OFR2 run on TiNbGe (I4/mmm), on the lattice of TiVGe finished: calculated energy band gap = 0.0 eV
HSE06 hybrid DFT run on InAlBP₃ (Cm) finished: calculated energy band gap = 1.3 eV
HSE06 hybrid DFT run on TaCo₂Ga (I4/mmm) finished: calculated energy band gap = 0.0 eV
DFT-LDA run on ZnAs₂ (P-3m1), on the lattice of HgAs2 finished: calculated energy band gap = 0.0 eV [experiment: unstrained ZnAs2 (P21/c): band gap = 0.92 eV]
HISS+SOC run on SnTe (Pnma) finished: calculated energy band gap = 0.5 eV [experiment: SnTe (Fm-3m): band gap = 0.18 eV]
HSE06 hybrid DFT run on RhCo₂Sn (P4/mmm) finished: calculated energy band gap = 0.0 eV
HSE06 hybrid DFT run on TiRuPdGa (I-4m2), on the lattice of ZrRuPdGa finished: calculated energy band gap = 0.0 eV
HSE06 hybrid DFT run on LaYBi2 (R-3m), +0.5% biaxial strain in the (10-10) plane finished: calculated energy band gap = 0.0 eV